Formula	Symmetry	Theory	Remark	Energy of mixing from LiMgP and LiMgAs in the F-43m structure [meV/atom]
cubic Li4Mg4As3P	No. 215	MS2	doubtful: it includes the strain energy of another functional's geometry	2.833